Computed values

According to r2SCAN+rVV10, amorphous In₁₉.₆Ga₉Sn₇.₁Zn₃.₅O₆₀.₇ (remark: a learned potential made the glass) has an isochoric specific heat capacity from harmonic phonons at 100 K of 0.174 kJ/(kg K), an isochoric specific heat capacity from harmonic phonons at 150 K of 0.253 kJ/(kg K), an isochoric specific heat capacity from harmonic phonons at 200 K of 0.314 kJ/(kg K), an isochoric specific heat capacity from harmonic phonons at 250 K of 0.360 kJ/(kg K), an isochoric specific heat capacity from harmonic phonons at room temperature of 0.393 kJ/(kg K) and an isochoric specific heat capacity from harmonic phonons at 400 K of 0.434 kJ/(kg K).

According to r2SCAN+rVV10, amorphous Zr52Y48 oxide (remark: a learned potential made the glass) has an isochoric specific heat capacity from harmonic phonons at 500 K of 0.528 kJ/(kg K) and an isochoric specific heat capacity from harmonic phonons at 600 K of 0.543 kJ/(kg K).

At the r2SCAN+rVV10 level, amorphous indium-silver-germanium-tellurium (12 at.% In, 5 at.% Ag, 17 at.% Ge and 66 at.% Te) (remark: a learned potential made the glass) shows a density d of 5.81 g/cm³.

According to r2SCAN+rVV10, amorphous Mg-doped SiO₂ (15 cation % Mg) (remark: a learned potential made the glass; this method failed its lab check; its conductivities tend to be low) has an Allen–Feldman thermal conductivity κAF at room temperature of 0.938 W/(m K) and a thermal diffusivity D at room temperature of 0.541 mm²/s.

According to r2SCAN+D3, amorphous Sb20Ga7Te57.7Se15.3 (remark: a learned potential made the glass) has a formation energy per atom of -0.077 eV per atom.

At the r2SCAN+rVV10 level, amorphous In54Sn32Ga14 oxide (remark: a learned potential made the glass) shows a Cahill–Pohl κ_min at room temperature of 0.94 W/(m K), a high-temperature minimum thermal conductivity (Cahill model) of 1.1 W/(m K), a longitudinal sound speed cL of 5.14 km s⁻¹ and a transverse sound velocity of 2.65 km s⁻¹.

According to r2SCAN, amorphous Nb₁₈.₅Si₇.₉Zr₃.₉O₆₉.₇ (remark: a learned potential made the glass) has a DC dielectric constant of 16.923.

At the r2SCAN+rVV10 level, amorphous Si₂₆.₈Al₆.₁Zr₅.₄O₃₈.₃N₂₃.₅ (remark: a learned potential made the glass) shows a volumetric mass density of 3.175 g/cm³, an E of 129.693 GPa, a mean coordination of the cations of 4.249, a mean bond length of 1.792 Å and a formation energy per atom of -2.278 eV per atom.